DFT results

Within DFT (r2SCAN), a Li-for-Ge substitution in zinc-blende GeSi is found to have a Li–Si nearest-neighbour bond length for charge 0 of 2.42 Å, a displacement of Li from the lattice site in charge state 0 of 0.42 Å, a Li–Ge nearest-neighbour bond length for charge -1 of 2.51 Å, a displacement of Li from the lattice site in charge state -1 of 2.24 Å, a Li–Ge nearest-neighbour bond length for charge -2 of 2.52 Å and a displacement of Li from the lattice site in charge state -2 of 2.22 Å.
Within HSE06-D3(BJ)//r2SCAN+rVV10, the reaction Ti* + Hhfac(g) → Ti(hfac)* + H* (on O) at a top Ti atom (originally bonded to 5 O) on clean (110) facet of rutile-structured TiO2 (A = 1.15 nm² per surface cell) (remark: not checked against measurements; sensitive to the slab's thickness) is found to have a ΔE_uptake of the ligand of -2.19 eV.
Mg-Si co-doped wurtzite AlN with 8.33% Mg and 8.33% Si on the cation sites ((0001)-oriented film at 0% biaxial strain, single Al40Mg4Si4N48 special quasirandom structure, monodomain) was studied in DFT (PBEsol) (remark: not checked against measurements), where its elastic constant C11 equals 362 GPa, its elastic constant C12 equals 132 GPa, its elastic constant C13 equals 105 GPa, its elastic constant C33 equals 334 GPa and its elastic constant C44 equals 106 GPa.
Within scalar-relativistic ωB97M-V, an isolated system of one neutral lanthanum atom and one neutral hafnium atom (lowest-energy state found, zero impact parameter, as a function of c.m. collision energy) (remark: not checked against measurements; lacks spin-orbit coupling, which matters here) is found to have a classical turning point at 1 eV of 2.024 Å, a classical turning point at 3 eV of 1.934 Å, a classical turning point at 10 eV of 1.758 Å, a classical turning point at 30 eV of 1.534 Å, a classical turning point at 100 eV of 1.254 Å and a classical turning point at 300 eV of 1.001 Å.
Within PBE0-D3(BJ)//ωB97X-D3(BJ), the gas-phase ion-pair formation e⁻ + BMe(AsH3) → B(AsH3)⁺ + CH3⁻ + e⁻ (remark: not checked against measurements; a ground state's spin is unsure) is found to have a thermochemical onset at 0 K of 10.62 eV.
Within rev-vdW-DF2//r2SCAN+rVV10, the etch step (*O)2SiF2 + CF4(g) → (*O)SiF3 + *OCF3 (CF4 breaking the Si-O back bond) on a-SiO2 surface at a coverage of 4.1 F nm⁻² (attack on the 1.61 Å bond of the Si with pre-reaction bonds to F (1.56, 1.58 Å) and O (1.60, 1.61 Å), in a cell of 1.45 nm²) (remark: r2SCAN+rVV10 missed its lab check on barriers; one patch of a glass that a learned potential made; one site of one small amorphous model; the surface is metastable, as it has a lower form) is found to have a barrier height ΔE‡ above the adsorbed pre-reaction complex of 3.03 eV, a barrier height relative to the separated reactants of 2.79 eV, a backward activation energy Ea,b of 2.63 eV and an overall energy barrier (largest rise from any state to a later one) of 3.03 eV.
Within DD-RSH-CAM, a Zr-for-Si substitution in alpha-Si3N4 (6c site, 4-fold coordinated by nitrogen, average site–N distance 1.74 Å) is found to have a zero-phonon line (ZPL) for hole capture at q = -1 of 5.62 eV, a Franck–Condon shift for hole capture at charge -1 of 0.86 eV, an avg. phonon energy (h⁺ capture at q = -1) of 91 meV, a HR factor S, lower limit (h⁺ capture, charge state -1) of 9.5, a classical NMP hole-capture barrier (initial charge state -1) of 6.57 eV and a photoluminescence peak energy for radiative recombination of a valence-band hole with the defect in charge state -1 of 4.76 eV.
CH3OH* → CH3* + OH* on Si-terminated tetragonal WSi2(112) was studied in optB88-vdW//rev-vdW-DF2 (remark: not checked against measurements), where its ΔEr (each adsorbed species calculated separately) equals -2.35 eV.
A Ge-for-Al substitution paired with a vacant O site in α-Al2O3 (R-3c, #167) (most stable geometry for each charge state) was studied in hybrid DFT (HSE06) (remark: not checked against measurements), where its P_min (q = +1, EF at VBM), lowest principal value of the elastic dipole tensor Pij (P > 0 for expansion) equals -4.5 eV, its intermediate principal value of the force dipole tensor (elastic dipole, positive for dilation of the crystal) in the +1 charge state, EF at the valence band top equals 2.7 eV and its largest eigenvalue of the defect force-dipole tensor at charge +1, with the Fermi level at the valence band edge (positive when the defect expands the lattice) equals 7.6 eV.
Within r2SCAN+rVV10//rev-vdW-DF2, the reaction Ni(tmeda)Cl* → NiCl* + tmeda* on Al/Ni-terminated NiAl(110) (tmeda: tetramethylethylenediamine) (remark: this method puts whole depositions too far uphill) is found to have a ΔEr (each adsorbed species calculated separately) of 0.41 eV.
Within DFT (r2SCAN), wurtzite AlN with Zn on 8.33% of the cation sites and Si on 8.33% of the cation sites ((0001) film at 0% biaxial strain, one quasi-random Al40Zn4Si4N48 cell) (remark: not checked against measurements) is found to have a vL along c at constant D of 10.66 km s⁻¹.
An O atom (bonded to 2 Ga and 1 Zn; 3.17 Å from the defect) at interstitial H (charge -1; as H on metal; nearest metals In at 1.8 Å, Zn at 2.2 Å, Zn at 2.9 Å, Zn at 2.9 Å and Ga at 3.1 Å) in amorphous phase of In-Ga-Zn-O with 1:3:2 cation stoichiometry was studied in DFT (r2SCAN) (remark: not checked against measurements; a learned potential made the glass; usually not the lowest form at this charge; includes a lasting rearrangement of the glass; without the cell's charged background, about 0.2 eV higher per unit of positive charge; with the core hole its sign may differ), where its O 1s binding energy shift in the initial-state approximation, relative to the O mean in the pristine film equals 0.24 eV and its initial-state O 1s core-level binding energy shift relative to the same atom in the defect-free structure equals 0.22 eV.
splitting of BHOC(CH3)(CHC(CH3)(O))* on Ir(211) into co-product adsorbates acetylacetonate (acac*) and BH* (acac: acetylacetonate) was studied in r2SCAN+rVV10//rev-vdW-DF2 (remark: the same calculation in rev-vdW-DF2 missed its lab check), where its intrinsic activation energy of the surface step, from the adsorbed reactant equals 0.81 eV.
A vacant O site paired with the H interstitial in zircon-type HfSiO4 (charge -2, spin 1/2, about C1 symmetry, nucleus: Hf with 1 H at 2.02 Å and 7 O at 2.09 to 2.33 Å, 3.13 Å from the atom with the most spin) was studied in DD-PBE0 on HSE06 geometries (remark: hardly checked against measurements for such a metal; the orbital term is left out, and may be large; the isotropic part lacks core polarization), where its Hf-177 isotropic HFCC equals 72.5 MHz and its axial part (A∥ − A_iso)/2 of the ¹⁷⁷Hf hyperfine tensor equals 7.81 MHz.
A Zn atom (bonded to 4 O; to 5 O without the defect; 2.70 Å from the defect) at an O vacancy (charge +2; the missing O was bonded to 1 In and 3 Zn; nearest metals In at 1.6 Å, Zn at 2.5 Å, Zn at 2.5 Å, Zn at 2.7 Å and Ga at 3.0 Å) in amorphous phase of In-Ga-Zn-O with 1:1:4 cation stoichiometry was studied in LAK on r2SCAN geometries (remark: such values missed their lab check; a learned potential made the glass), where its ⁶⁷Zn quadrupolar coupling constant C_Q equals 24.4 MHz.
Within r2SCAN + T-matrix and Boltzmann transport, a Mg-for-B substitution in zinc-blende BN (defect charge -1, concentration 1e20 cm⁻³, carrier-phonon scattering not included) (remark: this method missed its lab check on dopants that give free carriers) is found to have a κ_lat at room temperature with the defects modeled as pure mass disorder of 575 W m-1 K-1.
Within PW6B95-D3(BJ)//ωB97X-D3(BJ), the gas-phase reaction CH3CH2OH + cyclo[NHSiH2NHSiH2] → CH3CH2OSiH2NHSiH2NH2 (second reactant: a molecular model of a silazane ring of two Si; surface modeled: silicon nitride) (remark: not checked against measurements; a structure keeps a stray imaginary mode) is found to have a ΔH‡ (298 K, singlet path, vs. separated reactants) of 32.3 kJ/mol.
Within DFT (r2SCAN), F on O's site in amorphous InGaZnO4 of low density (5.53 g/cm³) (charge -1, as a fluoride ion, with two electrons trapped near it, with F bonded to In at 2.22 Å, In at 2.33 Å, In at 2.55 Å) (remark: a learned potential made the glass; the ion has left its site, so it's more like an interstitial near a neutral vacancy) is found to have a highest harmonic LVM wavenumber of the defect in a rigid host of 312 cm-1 and a Bader charge on that F atom of -0.82 e.
The Os interstitial in Si-I (charge 0, spin 1, about Td symmetry, nucleus: Si with 4 Si at 2.35 to 2.36 Å, 5.95 Å from the atom with the most spin, mean of 12 alike) was studied in hybrid DFT (HSE06) (remark: the isotropic part lacks core polarization), where its ²⁹Si HFC Axx (principal value of smallest magnitude) equals -3.31 MHz, its ²⁹Si A-tensor principal component of second-largest magnitude equals -3.35 MHz and its largest-magnitude principal value of the ²⁹Si hyperfine tensor equals -4.38 MHz.
Within DFT (r2SCAN), an In atom (bonded to 6 O at 2.10 to 2.43 Å) in amorphous phase of In-Ga-Zn-O with 4:2:3 cation stoichiometry (non-defective cell, melt-quench realization 2) (remark: such values missed their lab check, which had only other elements; a learned potential made the glass; the sign means little, as η is near 1) is found to have a quadrupole coupling constant C_Q of ¹¹⁵In of 257 MHz and a ηQ of 0.90.
The reaction [C2H3O2]* + MoCl5 → Cl* + [C2H3O2]MoCl4* at a full inhibitor layer of acetic acid (bound by AcOH → C2H3O2* + ½ H2; 7.6 per nm²), less one molecule per cell, on clean Ru(0001) (slab cell with a surface area of 1.57 nm²) was studied in r2SCAN+rVV10 (remark: not checked against measurements), where its reaction energy from the separated reactants to the adsorbed products equals -2.53 eV.
Within HSE06 on r2SCAN geometries, an O atom (bonded to 1 Ga and 2 Zn at 1.85 to 1.97 Å) in amorphous phase of In-Ga-Zn-O with 1:2:1 cation stoichiometry (non-defective cell, melt-quench realization 3) (remark: such values missed their lab check; a learned potential made the glass) is found to have a C_Q(¹⁷O) of 5.30 MHz.
the gas-phase ion-pair formation e⁻ + Ni(EtCp)2 → Ni(EtCp)⁺ + EtCp⁻ + e⁻ was studied in B2GP-PLYP-D3(BJ)//ωB97X-D3(BJ) (remark: not checked against measurements; a ground state's spin is unsure), where its thermochemical onset at 0 K equals 8.54 eV.
Within RPBE//rev-vdW-DF2, the reaction Ta(N(CH3)2)5(NH)* → Ta(N(CH3)2)5* + NH* on N-terminated ε-TaN(10-11) (remark: this method puts whole depositions too far uphill) is found to have a ΔEr (each adsorbed species calculated separately) of -0.84 eV.
Within rev-vdW-DF2, an adlayer of NbCp on Si-terminated NbSi2(10-12) (lateral cell area: 1.53 nm²) (remark: not checked against measurements; the surface itself rearranges; may be far too high, as forms that rebuild the surface were set aside) is found to have an adlayer formation energy per adsorbate at 3.3/nm², with bulk Nb, gaseous CH4 and gaseous H2 as reference states of 3.86 eV and an adlayer formation energy per adsorbate at 3.9/nm², with bulk Nb, gaseous CH4 and gaseous H2 as reference states of 4.10 eV.
Within B2GP-PLYP-D3(BJ)//ωB97X-D3(BJ), cleavage of the In(NH2)2–F bond in gas-phase InF(NH2)2 (remark: not checked against measurements) is found to have a 0 K bond dissociation energy of 4.85 eV.
An O atom (bonded to 1 In and 2 Ga; 2.45 Å from the defect) at an O vacancy holding one H (charge -1; as H on metal; the missing O was bonded to 1 In, 2 Ga and 1 Zn; nearest metals Zn at 1.5 Å, Ga at 1.8 Å, Ga at 2.1 Å, Zn at 2.6 Å and In at 3.6 Å) in amorphous phase of In-Ga-Zn-O with 2:3:1 cation stoichiometry was studied in LAK on r2SCAN geometries (remark: such values missed their lab check; a learned potential made the glass; metals trap two of the electrons, and in HSE06 such forms are almost never as stable as charge +1), where its C_Q(¹⁷O) equals 5.96 MHz.
SiF3–OSi(OH)3 + H3O⁺(aq) (Si–O acid hydrolysis, SiO2 cluster model) (microsolvated by 3 extra waters, 1 mol/L etchant, associative route) was studied in ωB97M-V/SMD//B3LYP-D4 (remark: this method missed its lab check; probably too high, as the hydronium must stay beside the bond), where its IM3 adduct electronic energy (vs. free reactants) equals -18.3 kJ/mol, its TS4 electronic energy relative to infinitely separated reactants (Si-O bond scission) equals -10.2 kJ/mol and its ΔEel(separated reactants → product complex) equals -21.2 kJ/mol.
TMA on the clean Mo(110) surface (coverage 0.89 per nm², reacted: split into AlC2H6 (on Mo) and CH3 (on Mo), 1 Al-C bond opened) was studied in r2SCAN+rVV10 (remark: this method missed its lab check; counts from the monomer, though the vapour can be largely dimers; other products may be lower), where its reactive adsorption energy from the gas (negative if exothermic) equals -2.64 eV.
the gas-phase dissociation SiMe3I → SiMe2I + CH3 was studied in B2GP-PLYP-D3(BJ)//ωB97X-D3(BJ) (remark: not checked against measurements), where its 0 K bond dissociation energy equals 3.78 eV.
Within B3LYP-D4/C-PCM, the fourth transition state in the aqueous cleavage of the Si-O bond of SiF3-OB(OH)2 (a cluster model of borosilicate glass) by HF2⁻ (3 further explicit waters, etchant at 1 mol/L, associative path; at this point: Si-O breaks and H transfer) is found to have a Si-O bond distance (bond to the leaving group) of 2.823 Å and an imaginary frequency (absolute value) of 63 cm-1.
o-ScRuSi was studied in DFT (PBEsol) (remark: not checked against measurements), where its Fermi surface area (both spin channels included) equals 22.7 Å⁻², its Fermi velocity averaged over the Fermi surface equals 2.82 ×10⁵ m/s and its electronic density of states at the Fermi energy, N(EF) equals 0.872 states/(eV atom).